First-principles data

At the HSE06+D3(BJ) level, TiSn3S6Te2 [P3m1] (uniaxial strain ε = -1.5% along [11-20]) shows a cell volume per atom of 22.5 Å³ per atom. According to optB86b-vdW, ScZn2Ga [P4/mmm] has a formation energy of -0.40 eV per atom.